DFT results

r²SCANh run on MnAlSi₆₂ (R3m, rhombohedral) (remark: the magnetic order is undecided) finished: magnetic moment = 0.03 μB/atom